Compound & Space group & System & Theory & Remark & Result \\
\hline
Ge$_5$C & I$\bar{4}$m2 & - & TASK & - & D(E) averaged from about 0.2 eV below to about 0.2 eV above E$_F$ 0.033 states/eV per atom \\
PtCaGeSi$_2$ & I4mm & - & WC & - & D(E) averaged from about 0.2 eV below to about 0.2 eV above E$_F$ 0.272 states/eV per atom \\
AgAu$_2$Cu$_2$ & C2/c & biaxially strained by -0.75% in the (001) plane & DFT (PBEsol) & - & D(E) averaged from about 0.2 eV below to about 0.2 eV above E$_F$ 0.268 states/eV per atom; E$_{strain}$ 1.111 meV atom⁻¹; mean in-plane stress σ$_∥$ (positive = tensile) -1.665 GPa \\
BiAl₂Se & R3̄m, no. 166 & - & MS-B86bl & - & D(E) averaged from about 0.2 eV below to about 0.2 eV above E$_F$ 0.332 states/eV per atom \\
RuWTa & Amm2 & - & hybrid DFT (HSE06) & - & D(E) averaged from about 0.2 eV below to about 0.2 eV above E$_F$ 0.607 states/eV per atom \\
Al$_4$Sc$_3$Ge$_2$ & P$\bar{6}$2m & fixed Y$_3$Al$_4$Ge$_2$ cell & DFT (r2SCAN) & - & D(E) averaged from about 0.2 eV below to about 0.2 eV above E$_F$ 0.568 states/eV per atom \\
B2 TiAl & Pm-3m & - & GW (G0W0 from PBE) & - & D(E) averaged from about 0.2 eV below to about 0.2 eV above E$_F$ 1.155 states/eV per atom; mean Fermi speed 2.732 10⁵ m/s \\
Ca$_2$O$_2$Cl$_3$ & C2/m & uniaxial strain ε = -2% along [100] & DFT (PBEsol) & - & D(E) averaged from about 0.2 eV below to about 0.2 eV above E$_F$ 0.620 states/eV per atom; E$_{strain}$ 0.601 meV atom⁻¹; longitudinal stress in uniaxial tension (+) or compression (−) -0.403 GPa \\
ZnPtBa & P6$_3$/mmc & uniaxial strain ε = +2% along [11$\bar{2}$0] & hybrid DFT (HSE06) & - & D(E) averaged from about 0.2 eV below to about 0.2 eV above E$_F$ 0.360 states/eV per atom; E$_{strain}$ 2.076 meV atom⁻¹; longitudinal stress in uniaxial tension (+) or compression (−) 1.289 GPa \\
SnTi$_3$ & Pm$\bar{3}$m & uniaxial strain ε = -0.5% along [111] & rSCAN & - & D(E) averaged from about 0.2 eV below to about 0.2 eV above E$_F$ 1.234 states/eV per atom \\
InZnHf & P6$_3$/mmc & - & hybrid DFT (HSE06) & - & D(E) averaged from about 0.2 eV below to about 0.2 eV above E$_F$ 0.246 states/eV per atom \\
Ag$_5$Pd & Cmmm & biaxially strained by +2.4% in the (100) plane & DFT (LDA) & - & D(E) averaged from about 0.2 eV below to about 0.2 eV above E$_F$ 0.292 states/eV per atom \\
ScPdCuGe2 & I-4m2 & - & DFT (PBEsol) & - & D(E) averaged from about 0.2 eV below to about 0.2 eV above E$_F$ 0.360 states/eV per atom \\
SbRh$_3$ & Pm$\bar{3}$m & biaxially strained by +1.2% in the (001) plane & hybrid DFT (HSE06) & - & D(E) averaged from about 0.2 eV below to about 0.2 eV above E$_F$ 0.255 states/eV per atom; mean Fermi speed 4.973 10⁵ m/s; E$_{strain}$ 5.158 meV atom⁻¹; mean in-plane stress σ$_∥$ (positive = tensile) 4.512 GPa \\
AlSnMn & P4$_2$/mmc & fixed MnGaAl cell & hybrid DFT (HSE06) & - & D(E) averaged from about 0.2 eV below to about 0.2 eV above E$_F$ 0.316 states/eV per atom; spin polarization around the Fermi energy -1.82 %; largest on-site spin moment 3.193 Bohr magnetons \\
infinite-layer SrCuO2 & P4/mmm & +3.6% uniaxial strain along [110], other dimensions held & AM05 & - & D(E) averaged from about 0.2 eV below to about 0.2 eV above E$_F$ 0.190 states/eV per atom; mean Fermi speed 6.486 10⁵ m/s \\
Sr2Fe2OS2Cl2 & I4/mmm & -2% uniaxial strain along [001] & DFT (r2SCAN) & - & D(E) averaged from about 0.2 eV below to about 0.2 eV above E$_F$ 0.349 states/eV per atom; spin polarization around the Fermi energy -97.34 %; largest on-site spin moment 3.505 Bohr magnetons; E$_{strain}$ 2.145 meV atom⁻¹; longitudinal stress in uniaxial tension (+) or compression (−) -1.796 GPa \\
CuSi$_2$ & Fm$\bar{3}$m & - & DFT (LDA) & - & D(E) averaged from about 0.2 eV below to about 0.2 eV above E$_F$ 0.361 states/eV per atom; mean Fermi speed 11.02 10⁵ m/s \\
WMoSn & I4/mmm & -0.5% biaxial strain in the (001) plane & revTPSS & - & D(E) averaged from about 0.2 eV below to about 0.2 eV above E$_F$ 0.335 states/eV per atom \\
Ga$_5$CuY & P4/mmm & - & DFT (PBEsol) & - & D(E) averaged from about 0.2 eV below to about 0.2 eV above E$_F$ 0.386 states/eV per atom \\
NbHf$_3$CN$_3$ & Immm & - & rev-vdW-DF2 & - & D(E) averaged from about 0.2 eV below to about 0.2 eV above E$_F$ 0.286 states/eV per atom \\
V2CuGa & Pmmm & - & DFT (PBEsol) & - & D(E) averaged from about 0.2 eV below to about 0.2 eV above E$_F$ 0.820 states/eV per atom; mean Fermi speed 3.074 10⁵ m/s; G$_{VRH}$ 65.68 GPa; Young's modulus (Voigt–Reuss–Hill average) 175.4 GPa; free-carrier plasma energy averaged over all directions 4.737 eV; direction-averaged resistivity scaling figure of merit (ρ$_{0λ}$) 8.438 10⁻¹⁶ Ω m² \\
Al$_3$V$_4$ & I4/mmm & - & hybrid DFT (HSE06) & - & D(E) averaged from about 0.2 eV below to about 0.2 eV above E$_F$ 0.327 states/eV per atom \\
CuFeO & P4/nmm & - & PBEsol+SOC & not the ground state & D(E) averaged from about 0.2 eV below to about 0.2 eV above E$_F$ 0.679 states/eV per atom; largest on-site spin moment 2.891 Bohr magnetons; largest single-atom μ$_{orb}$ (magnitude) 0.030 Bohr magnetons \\